First-principles data

clean W(110), reaction Hf(NMe2)4 → Hf(NMe2)3* + NMe2* (Hf(NMe2)4 = tetrakis(dimethylamido)hafnium) at a full inhibitor layer of butylamine (bound by BuNH2 → C4H10N* + ½ H2; 6.1 per nm²), less one molecule per cell,, 1.48 nm² slab cell, gas phase at 10 Pa
functional: transition-state theory on r2SCAN+rVV10
remark: not checked against measurements; from a constrained structure, not a true saddle; with estimated vibrations
log10 A (s⁻¹), reaction from the adsorbed state, 250 °C: 8.2
decadic logarithm of the rate coefficient in s⁻¹ for reaction out of the adsorbed state at 250 °C: -52.2